First-principles data

## amorphous InGaZnO4 (cooled at 270 K/ps), O atom (neighbours In at 2.06 Å (which has 4 O), In at 2.09 Å (6 O), Zn at 2.14 Å (5 O); 3.47 Å from the defect) at an O vacancy holding one H (charge 0; as H on metal; the missing O was bonded to 1 In, 1 Ga and 1 Zn; nearest metals Zn at 1.7 Å, In at 2.1 Å, Ga at 2.5 Å, Zn at 3.2 Å and Zn at 3.5 Å)
LAK on r2SCAN geometries results
remark: a learned potential made the glass; this form is never the stable one in HSE06
s-orbital spin population in the atom's PAW sphere: 0.008 electrons
on-site p spin magnetisation within the PAW radius: 0.118 electrons

## amorphous In-Ga-Zn oxide (In:Ga:Zn = 1:2:1), O atom (neighbours Ga at 1.86 Å (which has 4 O), Ga at 1.94 Å (5 O), Zn at 1.96 Å (4 O); 3.16 Å from the defect) at an O vacancy (charge +1; the missing O was bonded to 3 Ga; nearest metals Ga at 1.7 Å, Ga at 1.9 Å, Ga at 2.6 Å, Ga at 3.4 Å and Zn at 3.4 Å)
r2SCAN results
remark: a learned potential made the glass; this form is never the stable one in HSE06
s-orbital spin population in the atom's PAW sphere: 0.004 electrons
on-site p spin magnetisation within the PAW radius: 0.062 electrons

## amorphous Ga-Zn-O with Ga:Zn = 1:5, Ga atom (neighbours O at 1.85, 1.86 and 1.87 Å; nearest metal Zn at 3.05 Å; 1.67 Å from the defect) with the most spin in its sphere at an O vacancy (charge +1; the missing O was bonded to 1 Ga and 2 Zn; nearest metals Ga at 1.7 Å, Zn at 1.9 Å, Zn at 2.0 Å, Ga at 3.1 Å and Zn at 3.2 Å)
r2SCAN results
remark: a learned potential made the glass; this form is never the stable one in HSE06
s-orbital spin population in the atom's PAW sphere: 0.072 electrons
on-site p spin magnetisation within the PAW radius: 0.093 electrons
nd↑ − nd↓ in the atom's PAW sphere: 0.007 electrons

## amorphous 5:1:6 indium-gallium-zinc oxide, O atom (neighbours In at 2.09 Å (which has 5 O), In at 2.15 Å (6 O), In at 2.36 Å (5 O), In at 2.41 Å (5 O); 3.05 Å from the defect) at an O vacancy (charge +1; the missing O was bonded to 2 In and 2 Zn; nearest metals In at 2.0 Å, Zn at 2.0 Å, In at 2.5 Å, Zn at 2.7 Å and Zn at 3.1 Å)
r2SCAN results
remark: a learned potential made the glass; it may ionize in a larger cell; this form is never the stable one in HSE06
s-orbital spin population in the atom's PAW sphere: 0.010 electrons
on-site p spin magnetisation within the PAW radius: 0.031 electrons

## amorphous In-Ga-Zn oxide (In:Ga:Zn = 1:3:2), O atom (neighbours Ga at 1.86 Å (which has 4 O), Zn at 1.94 Å (4 O), Zn at 1.94 Å (4 O), In at 2.40 Å (4 O); 3.03 Å from the defect) at an O vacancy (charge +1; the missing O was bonded to 2 In and 1 Ga; nearest metals In at 1.6 Å, In at 2.3 Å, Ga at 2.8 Å, Zn at 3.3 Å and Ga at 3.4 Å)
r2SCAN results
remark: a learned potential made the glass; this form is never the stable one in HSE06
s-orbital spin population in the atom's PAW sphere: 0.005 electrons
on-site p spin magnetisation within the PAW radius: 0.051 electrons

## amorphous 1:4:1 indium-gallium-zinc oxide, In atom (neighbours O at 2.05, 2.11, 2.15, 2.19 and 2.20 Å; nearest metal Ga at 2.81 Å; 2.18 Å from the defect) at an O vacancy (charge +1; the missing O was bonded to 1 In and 2 Ga; nearest metals Ga at 1.7 Å, In at 2.2 Å, Ga at 2.7 Å, In at 3.4 Å and Ga at 3.4 Å)
HSE06 on r2SCAN geometries results
remark: a learned potential made the glass; this form is never the stable one in HSE06
s-orbital spin population in the atom's PAW sphere: 0.024 electrons
on-site p spin magnetisation within the PAW radius: 0.018 electrons
nd↑ − nd↓ in the atom's PAW sphere: 0.007 electrons

## Ga2O3 in the amorphous phase, O atom (neighbours Ga at 1.84 Å (which has 4 O), Ga at 1.86 Å (3 O), Ga at 2.13 Å (5 O); 3.26 Å from the defect) at an O vacancy (charge +1; the missing O was bonded to 2 Ga; nearest metals Ga at 1.8 Å, Ga at 1.9 Å, Ga at 2.6 Å, Ga at 3.6 Å and Ga at 3.6 Å)
LAK on r2SCAN geometries results
remark: a learned potential made the glass; the structure isn't a minimum in HSE06; this form is never the stable one in HSE06
s-orbital spin population in the atom's PAW sphere: 0.002 electrons
on-site p spin magnetisation within the PAW radius: 0.040 electrons

## amorphous 1:1:2 indium-gallium-zinc oxide, In atom (neighbours O at 2.11, 2.14, 2.21, 2.24, 2.31 and 2.40 Å; nearest metal Zn at 2.90 Å; 3.91 Å from the defect) at an O vacancy (charge +1; the missing O was bonded to 2 In and 2 Zn; nearest metals Zn at 2.0 Å, In at 2.1 Å, In at 2.3 Å, Zn at 2.4 Å and In at 3.2 Å)
HSE06 on r2SCAN geometries results
remark: a learned potential made the glass; this form is never the stable one in HSE06
s-orbital spin population in the atom's PAW sphere: 0.004 electrons
on-site p spin magnetisation within the PAW radius: 0.000 electrons
nd↑ − nd↓ in the atom's PAW sphere: 0.000 electrons

## amorphous In-Ga-Zn oxide (In:Ga:Zn = 4:1:1), In atom (neighbours O at 2.10, 2.12, 2.12, 2.26 and 2.32 Å; nearest metal In at 3.17 Å; 2.23 Å from the defect) with the most spin in its sphere at an O vacancy (charge +1; the missing O was bonded to 4 In; nearest metals In at 2.2 Å, In at 2.2 Å, In at 2.3 Å, In at 2.7 Å and In at 3.8 Å)
LAK on r2SCAN geometries results
remark: a learned potential made the glass; it may ionize in a larger cell; this form is never the stable one in HSE06
s-orbital spin population in the atom's PAW sphere: 0.055 electrons
on-site p spin magnetisation within the PAW radius: 0.034 electrons
nd↑ − nd↓ in the atom's PAW sphere: 0.006 electrons